Calculated properties

Formula, Symmetry, Case, Theory, Remark, Total spin moment m_s of the cell [μ_B], Largest local spin magnetic moment μ_spin [μ_B]
O3-LiCoO2, -, "neutral Li_i, 28-atom cell", vdW-DF-C09, "doubtful: the moment doesn't fit the electron count, so bands are partly filled on this k-mesh", 0.797, 0.132
AuCrS2, R-3m, "neutral O interstitial, 28-atom cell", DFT (PBE), -, 21, 2.881
hexagonal cesium vanadium bromide (CsVBr3), "P63/mmc, No. 194", "neutral v_Cs, 30-atom cell", DFT (PBEsol), not the ground state, 17, 2.346
Al5PAs2Sb2, P1, "S substituting for As (site 1 of 2), 1 in 6", DFT-LDA, doubtful, 0.000, 0.000
tetragonal ordered Mg0.5Zn0.5Cl2, "P-4m2, No. 115", "Au_Mg, 1 in 4", DFT (PBEsol), -, 1, 0.416
orthorhombic ordered Ga0.75Al0.25N, "Cmmm, No. 65", "C_N (next to 1 Al and 5 Ga), 12.5% C", DFT (PBE), "doubtful: the moment doesn't fit the electron count, so bands are partly filled on this k-mesh", 0.788, 0.181
rhombohedral magnesium nickel oxide (MgNiO2), "R-3m, No. 166", "neutral H_i, 28-atom cell", revTPSS, -, 13, 1.585
beta-Si3N4, -, "C_N (site 1 of 2), 1 in 24", DFT (PBEsol), -, 1, 0.364